DFT results

Compound & Symmetry & System & Functional & Density of states within about 0.4 eV of the Fermi energy [states/eV per atom] \\
\hline
tetragonal intermetallic Ca2Zn4Ga3Al & P-4m2, No. 115 & cadmium substitutional on zinc (site 2 of 3), 1 of 16 replaced & DFT-HSE06 & 0.283 \\
C14 Laves phase KNa2 & - & neutral sodium self-interstitial, 36-atom supercell & AM05 & 0.583 \\